substitutional C on the Si site near the SiO2/4H-SiC(11-20) interface, at a depth of 0.6 Å in amorphous SiO2 from interface 2, with 1 C and 3 O nearest neighbors / DFT (r2SCAN) (remark: one site in one model; involves a charge that breaks a bond of the interface's own; its depth differs with its charge; the same calculation in HSE06 missed its lab check) / trap energy ET − EV for the -1/-2 transition, with EV of 4H-SiC: 2.46 eV